Computed values

Calculations on Al replacing Sn (Al_Sn) in Sr2SnO4 (strontium orthostannate) (space group Cmce) with r²SCAN with HSE06 band edges (remark: further charges may be stable) yield a zero-phonon line for electron capture in charge state 0 of 3.13 eV, a relaxation energy E_rel (electron capture, initial charge 0) of 1.26 eV, a mean phonon energy of the q → q − 1 electron-capture transition with q = 0 of 51 meV, a lower-bound Huang-Rhys factor for capture of an electron by the defect with charge 0 of 24.6, a classical nonradiative multiphonon (NMP) barrier for electron capture in charge state 0 of 0.69 eV and a photoluminescence peak energy for radiative recombination of a conduction-band electron with the defect in charge state 0 of 1.86 eV.